| Formula | Case | Theory | out-of-plane translational kinetic energy of the MgCl group at time 68.51 fs [eV] | out-of-plane translational kinetic energy of the MgCl group at time 85.85 fs [eV] | out-of-plane translational kinetic energy of the MgCl group at time 106.07 fs [eV] | out-of-plane translational kinetic energy of the MgCl group at time 135.38 fs [eV] |
|---|---|---|---|---|---|---|
| initially bare MgO(100), then modified (O replaced by 2 Cl: 0.7 per nm²) | recoil ejection of MgCl from the surface, kick along the outward normal to the group MgCl as a whole with ligands that it shared with its neighbours, which has 4 Mg-O and 3 Cl-Mg bonds to the surface and whose Mg lies 2.45 Å below the highest atom, 1.41 nm² cell at 0 K, one trajectory after a recoil of 15.18 eV | r²SCAN molecular dynamics | 3.27 | 2.09 | 1.30 | 0.77 |